mBEEF predicts that ordered Mg0.5Cd0.5S0.5Se0.5(11-20) (space group P3m1) (6.3 Å slab) has an ionization potential of 6.53 eV.

r2SCAN meta-GGA gives Cd substituting for In in In6Ga2PtO8 (space group Fm-3m) (substitution level 1/12) an a of 10.04 Å, a ⟨d⟩ from the doped site to its 5 NNs of 2.377 Å and a lattice volume change on a per-atom basis of 0.318 %.

WC gives Ag2TeI4(100) (space group I4/m) (12.0 Å slab) an ionization potential of 5.88 eV.

DFT (PBEsol) gives Al substituting for Pt in MgPt2Zn2Ga2 (space group R-3m) (substitution level 1/8) a substitutional energy of 1.98 eV.

HSE06 hybrid DFT predicts that the (001) surface of FeSeS (space group P213) (8.3 Å film) has an avg. NN distance rNN of 2.242 Å, a film thickness measured between the outermost atomic centers of 7.035 Å and a shortest interatomic distance of 2.217 Å.

r2SCAN meta-GGA predicts that the neutral Al vacancy (site 3 of 3) in GaAl4B3P8 (space group Cm) (supercell of 32 atoms) (remark: doubtful: the cell, or its vacuum, may be too small for this result) has a calculated largest spacing between adjacent energy levels near the Fermi level of 0.564 eV and a calculated highest occupied to lowest unoccupied eigenvalue gap of 0.000 eV.

HISS gives the (10-11) surface of TiAg2 (space group P6/mmm) (6.7 Å film) a DOS near EF (about ±0.2 eV) of 0.604 states/eV per atom.

DFT-LDA gives La2Ni4P3(100) (space group I-4m2) (7.9 Å slab) (remark: doubtful: it includes the strain energy of another functional's geometry) a surface formation energy of 1.74 J/m².

BEEF-vdW predicts that W substituting for Zr in ordered Zr0.5Ti0.5Se2 (space group P2/m) (substitution level 1/4) has a DOS near EF (about ±0.4 eV) of 0.440 states/eV per atom.

r2SCAN meta-GGA predicts that Pd substituting for Pt (next to 12 Pt) in Ru2Pt3 (space group R-3m) (1 in 21) has a DOS near EF (about ±0.4 eV) of 1.023 states/eV per atom.

WC predicts that a nanosheet of CaBi2S4 has an ionization potential of 6.48 eV.

HSE06+D3(BJ) gives HfSn2S2TeSe3 (space group Cm) a calculated bandgap energy of 0.00 eV.

DFT (PBEsol) gives MgZrSb2(10-10) (space group P-3m1) (3.5 Å slab) a DOS near EF (about ±0.2 eV) of 0.698 states/eV per atom.

DFT (PBEsol) gives CaIn3Bi2(001) (space group C2/c) (17.9 Å slab) (remark: doubtful: the cells may differ in a second way, such as a distortion that only some of them made, so their differences needn't come from the stated change) an electron work function of 4.00 eV.

HSEsol gives B2 VRu (space group Pm-3m) a DOS near EF (about ±0.4 eV) of 1.121 states/eV per atom.

HSE06 hybrid DFT gives NbRhCoGa (space group I-4m2) a DOS near EF (about ±0.4 eV) of 0.163 states/eV per atom, a Voigt–Reuss–Hill shear modulus of 95.85 GPa, a Young's modulus E in the Hill approximation of 252.3 GPa, a C11 of 297.2 GPa, a C12 of 196.9 GPa and a C13 of 176.2 GPa.

r2SCAN meta-GGA gives Te substituting for Se (site 1 of 3) in Nb2Mo2S5Se3 (space group P1) (1 in 6) a DOS near EF (about ±0.4 eV) of 0.544 states/eV per atom.

HISS gives Se substituting for S (site 1 of 2) in Mg5MnS6 (space group C2/m) (16.7% Se) a calculated largest spacing between adjacent energy levels near the Fermi level of 3.660 eV, a calculated highest occupied to lowest unoccupied eigenvalue gap of 3.660 eV, a net spin magnetic moment per cell of 5 μB and a highest spin moment of any atom of 4.609 μB.

DFT (PBEsol) gives Co substituting for Cu in CuGa5 (space group I4/mcm) (substitution level 1/4) a substitutional energy of -1.07 eV.

PET-OMat-S (machine-learned potential) predicts that Cu substituting for Fe in Co2FeAl (space group Fm-3m) (1 in 8) has a substitutional energy of 0.84 eV.

BEEF-vdW gives a neutral Pd-on-Ca antisite defect in Ca2Pd4InSb3 (space group P-4m2) (30-atom cell, chemical potentials of the pure elements) (remark: doubtful: it includes the strain energy of another functional's geometry) a defect formation enthalpy ΔHf of 2.58 eV.

HISS predicts that the (110) surface of ZrMoO4 (space group I41/amd) (3.5 Å film) has an electron affinity (EA) of 2.19 eV.

r2SCAN meta-GGA predicts that Te substituting for P in MgCuPI (space group Pmm2) (12.5% Te doping) has an a of 3.753 Å, a unit cell dimension b of 4.348 Å, a cell length c of 6.469 Å, a ⟨d⟩ from the doped site to its 4 NNs of 2.686 Å and a lattice volume change on a per-atom basis of 2.310 %.

r2SCAN meta-GGA predicts that TaPtCuZn(110) (space group F-43m) (17.4 Å slab) has a DOS near EF (about ±0.2 eV) of 0.517 states/eV per atom.

r2SCAN meta-GGA predicts that ScRh4In3 (space group C2/m) has a DOS near EF (about ±0.4 eV) of 0.438 states/eV per atom.

PET-OMat-S (machine-learned potential) gives Y6AlTe2 (space group P-62m) a Voigt–Reuss–Hill shear modulus of 26.88 GPa, a Young's modulus E in the Hill approximation of 69.41 GPa, a C11 of 84.57 GPa, a C12 of 43.93 GPa, a C13 of 41.51 GPa and a C33 of 76.13 GPa.

DFT (PBEsol) gives Nb5Mo4Al(110) (space group P4/mmm) (4.6 Å slab) a surface formation energy of 2.59 J/m².

optB88-vdW gives a neutral Sn interstitial in SrMg2Ag2Sn2 (space group R-3m) (28-atom cell, from the pure elements) (remark: doubtful: it includes the strain energy of another functional's geometry) a defect formation enthalpy ΔHf of 1.65 eV.

DFT (PBEsol) gives LaO3(001) (space group Cmcm) (8.3 Å slab) a calculated min. direct gap of 0.837 eV.

MVS predicts that Sc substituting for Ti in TiMo3 (space group Fm-3m) (1 in 8) has a DOS near EF (about ±0.4 eV) of 0.828 states/eV per atom.

DFT-LDA predicts that the (100) surface of Pd13Sn2 (space group P-1) (9.0 Å film) has an electron work function of 5.03 eV.

MS0 predicts that FrRbO4(010) (space group C2/m) (6.4 Å slab) has a calculated bandgap energy of 0.00 eV.